Calculated properties

ZnIn2TeS3 (P1) by r2SCAN + spin-orbit coupling → undoped carriers of each sign (900 K) 2.8e+15 per cm³
tetragonal Cu2Bi2YO4Se2 (I4/mmm) by DFT-r2SCAN → nearest neighbours (Bi–O) 2.23 Å, nearest neighbours (Y–O) 2.37 Å, nearest neighbours (Cu–Se) 2.45 Å
orthorhombic Pt3Ta2S8 (Pbam) by DFT-r2SCAN → highest polar longitudinal frequency 401 cm-1
Ca3RuO6 (R-3) by DFT-r2SCAN → highest mode slope 5.8 cm-1/GPa, highest mode Gruneisen parameter 0.94, least Gruneisen parameter of modes from 50 cm-1 -0.8, bulk modulus 115 GPa
tetragonal La2NTeF (I-4m2) by DFT-r2SCAN → strongest infrared line 284 cm-1, strongest infrared line's intensity 2624 km/mol, total infrared intensity 4969 km/mol, highest polar longitudinal frequency 524 cm-1
tetragonal In2TeS4 (I4/m) by r2SCAN+rVV10 → highest mode slope 5.1 cm-1/GPa, highest mode Gruneisen parameter 0.36, least Gruneisen parameter of modes from 50 cm-1 -0.6, bulk modulus 25 GPa
orthorhombic SrB4S7 (Pmn2_1), at 600 K by DFT-r2SCAN → cubic forces at classical thermal displacements percent of harmonic 19, four phonon percent of heat carrying phonons scattering 14, tunnelling percent of conductivity 19
kotoite-type Mg3B2O6 by DFT-r2SCAN → electron Frohlich coupling 1.94, electron polaron binding 174 meV, electron polaron mass 0.66 m_e, hole Frohlich coupling 6.46, mean longitudinal polar phonon 87 meV